First-principles data

- InGaPBi (Cm): GGA-PBE E_form -0.1 eV per atom
- scandium aluminate (R-3c): MACE-MPA-0 (machine-learned potential) E_form -3.3 eV per atom